Cd5MgS4Se2 [Pmm2] by PET-OMAD-S (machine-learned potential) → ΔH_f -0.7 eV atom⁻¹
TaPt₂Cu intermetallic [Pmmm] by optB88-vdW → density of states within about 0.2 eV of the Fermi energy 0.476 states/eV per atom, average electron speed at the Fermi level 5.819 10⁵ m/s